Computed values

At the RPBE ΔSCF on r2SCAN+rVV10 geometries level, a Zr atom (bonded to 3 N and 5 C, and to Si of the surface) of intact adsorbed ZrCp(NMe2)3 on bare C54-TiSi2(001) (coverage 0.64 per nm²) (remark: its lab check passed, but had no case like this; the thin slab distorts; the surface is metastable, as it has a lower form; its calibration, in a metal, may not carry over; at best metastable, as a reacted form is lower; less sure for a transition metal in a compound) shows a BE(Zr 3d5/2) relative to the Fermi edge with single-line experimental calibration of 180.89 eV. At the PBEsol ΔSCF on r2SCAN+rVV10 geometries level, a Zr atom (bonded to 4 N, and to O of the surface) of intact adsorbed Zr(NMe2)4 on dried amorphous SiO2, with strained, exposed Si and 1.4 free OH per nm² (coverage 0.69 per nm²) (remark: its lab check passed, but had no case like this; one small patch, and a learned potential made the glass; the surface is metastable, as it has a lower form; its calibration, in a metal, may not carry over; less sure for a transition metal in a compound) shows a Zr 3d5/2 core ionization energy (relative to the vacuum level of the surface with no adsorbate, calibrated using one experimental peak) of 186.83 eV. According to HSE06 ΔSCF on r2SCAN+rVV10 geometries, a surface Zr atom (bonded to 5 O, and to O of the adsorbate; 1.2 Å below the adsorbate-free surface's top heavy atom) beside intact adsorbed CF3COOH on hydroxylated monoclinic ZrO2 (-111) facet with 4.5 μ-OH groups per nm² (at a coverage of 0.75/nm²) (remark: its lab check passed, but had no case like this; its calibration, in a metal, may not carry over; at best metastable, as a reacted form is lower; a bond of the surface opens; less sure for a transition metal in a compound) has a Zr 3d5/2 core ionization energy (relative to the vacuum level of the surface with no adsorbate, calibrated using one experimental peak) of 186.48 eV. According to PBEsol ΔSCF on r2SCAN+rVV10 geometries, a Zr atom (in C7H12NOZr; bonded to O, N and 5 C, and to 2 O of the surface) of the adsorbed product of the step O-Zr(C5H5)(NMe2)2* + H2O → O-Zr(C5H5)(NMe2)(OH)* + HNMe2 (earlier: ZrCp(NMe2)3 binds at O-H and loses NMe2 as HNMe2) on hydroxylated monoclinic HfO2(-111) surface (2.3 terminal OH/nm², 2.3 bridging OH/nm²) (at a coverage of 0.76/nm²) (remark: its lab check passed, but had no case like this; its calibration, in a metal, may not carry over; the product may have lower forms; less sure for a transition metal in a compound) has a Zr 3d5/2 core ionization energy (relative to the vacuum level of the surface with no adsorbate, calibrated using one experimental peak) of 186.05 eV.